Simulation summary

## hafnium silicon telluride (No. 129)
r2SCAN+D3(BJ) results
electronic density of states near the Fermi level (within about 0.4 eV): 0.208 states/eV per atom

## ordered Zr0.5Ti0.5N (No. 166), neutral Ti vacancy (V_{Ti}), 28 atoms/cell
GGA-PBEsol results
electronic density of states near the Fermi level (within about 0.4 eV): 0.291 states/eV per atom

## Hf2ReS3Se3, sheet
WC results
remark: doubtful
electronic density of states near the Fermi level (within about 0.4 eV): 0.556 states/eV per atom

## PtNiGe2 (Pmn21), (100) surface, 7.2 Å film
GGA-PBEsol results
electronic density of states near the Fermi level (within about 0.4 eV): 0.503 states/eV per atom